First-principles data

With harmonic transition-state theory on RPBE//rev-vdW-DF2, we obtain for the reaction CH$_{2}$CHCH$_{2}$* → CH$_{2}$CHCH* + H* on Ni-terminated δ-Ni$_{2}$Si(100) (axes b < a < c) precovered with 5.7 SiCl per nm² (1.05 nm² cell) (remark: the layer rearranges into a higher form than its reference, and a lower one may exist) a base-10 logarithm of the forward reaction rate constant in s⁻¹ at 200 °C of -0.8, a base-10 logarithm of the forward reaction rate constant in s⁻¹ at 300 °C of 1.7, a base-10 logarithm of the forward reaction rate constant in s⁻¹ at 400 °C of 3.4 and a log10(k$_{rev}$/s⁻¹) at 300 °C, per site at unit coverages of 6.5.
With r2SCAN meta-GGA, we obtain for Au on C's site in C [Fd-3m] (net spin 3 μB at charge 0 and 2 μB at charge -1) (remark: such values missed their lab check) a structural relaxation energy of the q = 0 state from the atomic positions of the q = -1 state of 0.18 eV, a S (q = 0, from the q = -1 geometry) of 6.2, a 1D effective phonon energy ħΩ, charge 0, 0/-1 CCD of 30 meV, a structural relaxation energy of the q = -1 state from the atomic positions of the q = 0 state of 0.14 eV, a S (q = -1, from the q = 0 geometry) of 5.1 and a 1D effective phonon energy ħΩ, charge -1, 0/-1 CCD of 28 meV.
With HISS, we obtain for a defect pair of Au at a substitutional site and the vanadium interstitial in diamond cubic Si [#227] (net spin 2 μB at charge +2 and 1 μB at charge +1) (remark: may be a broken-symmetry spin state) a ΔQ (+2/+1) of 1.34 amu^½ Å and a ΔR$_{max}$ between charge states +2 and +1 of 0.09 Å.
Calculations on the third intermediate in the aqueous cleavage of the Si-O bond of Si(OH)2F-OSi(OH)3 (a cluster model of SiO2) by water (4 further explicit waters, in pure water, associative path; at this point: adduct) with ωB97M-V/SMD//B3LYP-D4 yield a Si(central)–O(leaving) Wiberg index of 0.38, an IAO charge on the central Si atom of 1.93 e and an IAO charge q(O) of the leaving atom of -0.86 e.
Calculations on the gas-phase reaction [ZnMeCl]2 → 2 ZnMeCl with ωB97M-V//PBE0-D3(BJ) (remark: not checked against measurements) yield a ΔG (298 K, 1 bar) of 27 kJ/mol, a ΔG (500 K, 1 bar) of -3 kJ/mol and a ΔG (700 K, 1 bar) of -32 kJ/mol.
With LAK on r2SCAN geometries, we obtain for an O atom (of a hydroxyl; neighbours Ga at 1.85 Å (which has 4 O), Zn at 2.12 Å (4 O); H at 0.982 Å; 0.98 Å from the defect) at interstitial H (charge +1; as a hydroxyl; nearest metals Ga at 2.3 Å, Zn at 2.4 Å, Zn at 2.8 Å, Ga at 3.0 Å and Ga at 3.3 Å) in amorphous Ga-Zn oxide (Ga:Zn = 5:1) (remark: such values missed their lab check; a learned potential made the glass; the sign means little, as η is near 1) a ¹⁷O C_Q of 6.38 MHz and a η$_{Q}$ of 0.99.
Calculations on substitutional Ta replacing one Ti atom at a depth of 0.2 Å beneath the TiN(100) surface with r2SCAN+rVV10 on rescaled rev-vdW-DF2 geometries (remark: the same calculation in rev-vdW-DF2 missed its lab check on pure metals; reference state: run without spin, though it may be magnetic) yield a segregation energy ΔE$_{seg}$ referenced to a like site 4.2 Å beneath the surface (negative values favour this site) of -0.27 eV.
Calculations on an adsorbed Mg_4 cluster on the clean (001) surface of C54-type TiSi$_{2}$ (unreacted with the surface) with RPBE (remark: the same calculation in r2SCAN+rVV10 missed its lab check; rests on an intact structure that is metastable against reacting with the surface; the thin slab distorts; the surface is metastable, as it has a lower form) yield an energy difference between heaped or upright and flat-lying structures (former minus latter) of 0.73 eV.
With r2SCAN+rVV10, we obtain for a C atom (in C12H29N3Ta; bonded to N and 3 C) of the adsorbed product of the step O-H* + Ta(NtBu)(NEt2)3 → O-Ta(NtBu)(NEt2)2* + HNEt2 on amorphous InGaZnO$_{4}$ with a surface OH density of 6.9 nm⁻² (coverage 0.86 per nm²) (remark: one small patch, and a learned potential made the glass; the surface is metastable, as it has a lower form; the product may have lower forms) a C–N bond length of 1.44 Å, a shortest C–C bond length of 1.53 Å, a max. C-C bond distance of 1.54 Å and a Δz above the uppermost heavy atom of the adsorbate-free surface of 2.8 Å.
Calculations on the reaction O-H* + NbF5 → O-NbF4* + HF (first ligand exchange) on α-Al$_{2}$O$_{3}$(0001) bearing 15.3 bridging OH per nm² (hydroxylated) (1.37 nm² cell) with RPBE//r2SCAN+rVV10 (remark: not checked against measurements) yield a reaction energy from separated reactants to separated products of -0.23 eV, a pre-desorption reaction energy E$_{rxn}$ (vs. separated reactants) of -0.57 eV and a desorption energy of the gas-phase product of 0.34 eV.
With RPBE on rescaled r2SCAN geometries, we obtain for the Mn-F pair (Mn on Cu's site and F on Cu's site) in Cu [#225] (108-site supercell, 4.00 Å apart, on lattice sites 3.57 Å apart, sharing no host neighbours) (remark: the same calculation in r2SCAN missed its lab check on indium's pairs in Cu and Ag) an E$_{b}$ (positive if bound) of -0.011 eV.
Calculations on F on O's site in HfZrO4 [Pc] (on the O site with 1 Hf + 2 Zr neighbours at a mean 2.11 Å, net spin 1 μB at charge 0 and 0 μB at charge -1) with r2SCAN meta-GGA (remark: one charge would lose its carrier to a band; the carrier changes its orbital on the way; from an extrapolated curve; such barriers missed their lab check, and real ones can be far lower) yield a classical barrier for electron capture at charge state 0 (configuration-coordinate diagram) of 0.32 eV and a Marcus barrier for electron capture in charge state 0 of 0.31 eV.
With rev-vdW-DF2 with HSE06 band edges, we obtain for a Na-on-Be substitution (Na$_{Be}$) in wurtzite BeO [#186] (with the pure elements as reservoirs) (remark: not converged with the cell's size; not checked against measurements) an E$_{form}$ (E$_{F}$ at midgap) of 4.05 eV and a stable charge state q at midgap E$_{F}$ of -1 e.
Calculations on a defect pair of an As-on-Si substitution and a vanadium-on-Si substitution in 4H-SiC [#186] (on the hexagonal site of Si and the quasi-cubic site of Si, net spin 0 μB at charge +2 and 1 μB at charge +1) with HSE06 + one-dimensional multiphonon theory (remark: the pair isn't bound at some charges; other routes probably dominate; such values missed their lab check badly, and real capture can be far faster) yield a hole capture cross section by direct multiphonon emission at room temperature for the defect in charge state +1 of 2.2e-20 cm², a hole capture cross section by direct multiphonon emission at 150 K for the defect in charge state +1 of 3.6e-21 cm², a hole capture cross section by direct multiphonon emission at 450 K for the defect in charge state +1 of 5.1e-20 cm², a direct multiphonon rate coefficient for hole capture at room temperature into the defect with initial charge q = +1 of 2e-13 cm³/s and an apparent activation energy E$_{σ}$ for hole capture at charge +1, from the cross-section near 300 K of 0.06 eV.
With DFT-LDA, we obtain for polar orthorhombic (Pca21) ZrO2 with Ga on 6.25% of the cation sites and compensating vacancies on 1.56% of the O sites (clamped to the polar phase's (111) plane at 0% biaxial strain, in its own lowest orientation, one quasi-random Zr30Ga2O63 cell) (remark: not checked against measurements) a shortest cell edge in the pseudocubic setting of 5.007 Å, an intermediate pseudocubic lattice constant of 5.020 Å and a largest of the three pseudocubic cell lengths of 5.199 Å.
With r2SCAN meta-GGA, we obtain for a Si-on-In substitution (Si$_{In}$) in zinc-blende InP (charge +1, Td symmetry, local vibrational mode: the 2nd highest of 2 found about its light atoms, 3-fold degenerate, in a phonon gap) (remark: its lab check passed, but had no case like this; further local modes may be missing) an isotopic shift Δν in the harmonic approximation (³⁰Si relative to ²⁸Si at the Si atom of the defect) of -2.0 1/cm.
With BEEF-vdW on rescaled rev-vdW-DF2 geometries, we obtain for Pt substituting for one Ni atom 3.4 Å beneath the (100) surface of ferromagnetic Ni (remark: the same calculation in rev-vdW-DF2 missed its lab check on pure metals) a formation energy of substitutional Pt on the Ni site, referenced to solid Pt and ferromagnetic solid Ni of -0.14 eV and a segregation energy ΔE$_{seg}$ referenced to a like site 5.2 Å beneath the surface (negative values favour this site) of -0.01 eV.
Calculations on the wet-etch step in which aqueous OH⁻ breaks the Al-Sb bond of the AlSb cluster model AlCl2(H2O)-SbH2 (3 further explicit waters, etchant at 1 mol/L, hydrolysis) with ωB97M-V/SMD//B3LYP-D4 (remark: this method missed its lab check; the change with temperature is unreliable; the metal has fewer neighbors than in many solids, so may react far more easily than its film; the metal may hold too few waters; ωB97M-V's barriers on metals are below measured ones) yield a Gibbs free energy of activation ΔG‡ at 80 °C for the greatest climb from the reactants or any previously reached minimum of 21.5 kJ/mol and a decadic logarithm of the Eyring–Polanyi rate per bond in s⁻¹ at 80 °C with etchant at 1 mol dm⁻³ of 9.7.
Calculations on Mg on Al's site next to interstitial H in wurtzite AlN [P63mc] (charge +1, spin 1/2, about Cs symmetry, nucleus: N with 4 Al at 1.88 to 1.90 Å, 2.93 Å from the atom with the most spin) with r2SCAN on HSE06 geometries (remark: in a test radical the isotropic part was over 25% off the all-electron value) yield a ¹⁴N Fermi contact hyperfine constant of 3.54 MHz and a nitrogen-14 anisotropic hyperfine parameter (A∥ − a)/2 of 3.51 MHz.
With r2SCAN+rVV10, we obtain for the etch step (*Ge)2GeH2 → the surface without it + GeH2(g) (GeH2 leaving; once the site has reacted with 1 H2) on H-terminated Ge(100)-(2×1) (one H per dimer atom) (1.28 nm² cell) (remark: this method missed its lab check on desorption) an energy of reaction to form the isolated products of 3.99 eV.
Calculations on an O atom (in C5MoO5; bonded to C, and to Si of the surface; O-C 1.35 Å, O-surface Si 1.66 Å) of reacted Mo(CO)6 (split into C5MoO5 (on N and Si) and CO (on N and Si)) on bare β-Si3N4(0001) (coverage 0.67 per nm²) with PBEsol ΔSCF on r2SCAN+rVV10 geometries (remark: not checked against measurements; the surface is metastable, as it has a lower form; other products may be lower) yield a core-level O 1s binding-energy shift relative to O bonded to C in gaseous hexacarbonylmolybdenum of -1.50 eV.
With TASK, we obtain for H_i near the a-HfO$_{2}$/1L-WS$_{2}$ interface (4.3 Å into the amorphous HfO2 from interface 1, bonded to 1 Hf + 1 O at charge +1, bonded to 2 Hf at charge -1) (remark: one site in one model; one charge is only metastable; its depth differs with its charge; the same calculation in HSE06 missed its lab check) an energy separation from the monolayer WS$_{2}$ VBM up to the (+1/-1) transition level of 2.27 eV.
Calculations on an O vacancy with added H near the interface of amorphous Al$_{2}$O$_{3}$ on SnO(001) (1.1 Å into the amorphous Al2O3 from interface 1) with HSE06+D3(BJ) (remark: one site in one model) yield a net magnetic moment (spin only) in charge state 0 of 1 Bohr magnetons, a shortest bond length of the H atom, to Al, charge state 0 of 1.745 Å, an IAO charge on the hydrogen atom (q = 0) of -0.24 e and a Hirshfeld spin moment of the Al atom carrying the most spin, charge state 0 of 0.51 Bohr magnetons.
With rev-vdW-DF2, we obtain for Al(dmap) adsorbed on Al-terminated Ni2Al3(10-11) (dmap: 1-dimethylamino-2-propoxide) a shortest adsorbate-surface Al-Al bond length of 2.55 Å, a shortest O-Al distance (adsorbate O, surface Al) of 1.91 Å, a longest C-C bond length in the adsorbate of 1.53 Å, an Al-O bond length of the adsorbed species of 1.90 Å, a C-O bond length of the adsorbed species of 1.44 Å and an Al-N bond length of the adsorbed species of 2.11 Å.
With TASK, we obtain for the near-interface B_Si centre in HfO$_{2}$/SiO$_{2}$/Si$_{0.75}$Ge$_{0.25}$(001) with Si$_{0.75}$Ge$_{0.25}$ strained to Si (0.0 Å into the Si0.75Ge0.25 from interface 1, the upper (001) face of Si0.75Ge0.25 against SiO2) (remark: one site in one model; the same calculation in HSE06 missed its lab check) a 0/-1 CTL relative to the Si$_{0.75}$Ge$_{0.25}$ VBM of 0.20 eV.
With HSE06 ΔSCF on r2SCAN+rVV10 geometries, we obtain for an F atom (bonded to Ti; accepting an H bond from O; one of 4 alike) of intact adsorbed TiF4 on OH-terminated α-quartz SiO$_{2}$(0001) with 9.7 OH nm⁻² as geminal silanols (coverage 0.70 per nm²) (remark: not checked against measurements) a chemical shift ΔE$_{b}$ of the fluorine 1s binding energy relative to fluorine bonded to titanium in TiF$_{4}$ vapour of -2.61 eV.
With rev-vdW-DF2//r2SCAN+rVV10, we obtain for GeH$_{4}$ on anatase TiO$_{2}$(101) after fluorination to 5.2 terminal and 5.2 bridging F per nm² (coverage 0.86 per nm², intact) (remark: not checked against measurements) an adsorption energy E$_{ads}$ (negative = exothermic) of -0.15 eV.
With r2SCAN+rVV10 on rev-vdW-DF2 geometries, we obtain for an ordered monolayer of the sulfonic acid C8H18O3S (R-SO3H → RSO3* + H*, R = octyl, H* on a surface anion) on bare rutile GeO2(110) (4.2 molecules per nm², 3 per cell) (remark: not checked against measurements; sensitive to the slab's thickness; not every molecule is bonded to the surface) a monolayer formation energy per molecule from the uncoated substrate and the vapor (negative values favorable) of -2.71 eV.
With PBE0-D3(BJ)/SMD//B3LYP-D4, we obtain for the aqueous cleavage of the Si-N bond of the silicon oxynitride cluster model Si(OSiH$_{3}$)(NH$_{2}$)$_{2}$-NHSiH$_{3}$ by two HF (3 further explicit waters, etchant at 1 mol/L, its parts already together, associative path) (remark: this method missed its lab check; the change with temperature is unreliable; probably overstates the barrier, as another protonated group would leave first; another path, with a much lower barrier, may be taken instead; ωB97M-V's Si-N barriers are far below those from measured etch rates) a per-bond log10 TST rate (rate in s⁻¹) for 1 M preassociated etchant at T = 80 °C of 9.1.
Calculations on a Ru-on-Sn substitution (Ru$_{Sn}$) in rutile SnO$_{2}$ (charge 0, spin 1, about D2h symmetry, nucleus: Sn with 6 O at 2.06 to 2.07 Å, 3.7 Å from the atom with the most spin, mean of 4 alike) with HSE06 hybrid DFT (remark: the isotropic part lacks core polarization) yield a Fermi contact term of the ¹¹⁹Sn hyperfine interaction of 14.8 MHz and an axial component b of the tin-119 hyperfine tensor (A∥ = A$_{iso}$ + 2b) of 0.46 MHz.
Calculations on a single Cu adatom on Al(111) with Ti in a quarter of its top layer with transition-state theory on RPBE with r2SCAN+rVV10's prefactor (remark: not checked against measurements; the adatom is metastable, as it's lower once it enters or rearranges the surface; the added element's arrangement is assumed) yield a rate constant k$_{hop}$(25 °C) per path, easiest direction of 2.2e+09 s⁻¹, a rate constant k$_{hop}$(100 °C) per path, easiest direction of 8.4e+09 s⁻¹ and a rate constant k$_{hop}$(250 °C) per path, easiest direction of 3.9e+10 s⁻¹.
With HSE06 ΔSCF on r2SCAN+rVV10 geometries, we obtain for a Cl atom (bonded to 2 Ga of the surface) of reacted HfCl4 (split into Cl3Hf (on F and Ga) and Cl (on Ga)) on fluorinated β-Ga$_{2}$O$_{3}$(010) (terminal F 2.9 nm⁻², bridging F 8.7 nm⁻²) (coverage 0.73 per nm²) (remark: not checked against measurements; the surface is metastable, as it has a lower form; other products may be lower) a chemical shift ΔE$_{b}$ of the chlorine 2p3/2 binding energy relative to chlorine bonded to hafnium in HfCl$_{4}$ vapour of -0.13 eV.